DFT results

r2SCAN-D4/SMD//B3LYP-D4 with 12 explicit outer waters gives the reaction [Al(H$_2$O)$_6$]³⁺ + C$_3$H$_2$O$_4$²⁻ ⇌ [Al(C$_3$H$_2$O$_4$)(H$_2$O)$_4$]⁺ + 2 H$_2$O in aqueous solution (ligand, in any protonation state: malonate) (remark: the same calculation in ωB97M-V/SMD missed its lab check; the method's mean absolute error on like measurements is 1.9 log units) a base-10 logarithm of the binding constant K at 25 °C of 11.3. transition-state theory on optB88-vdW//r2SCAN+rVV10 predicts that HfCl4 adsorbed on a full inhibitor layer of butanethiol (bound by BuSH → C4H9S* + ½ H2; 5.4 per nm²) on bare platinum(111) (lateral cell area: 1.67 nm²) (remark: not checked against measurements; with estimated vibrations) has a log10(k$_{des}$/s⁻¹) for molecular desorption at 150 °C of 11.8 and a log10(k$_{des}$/s⁻¹) for molecular desorption at 250 °C of 12.7.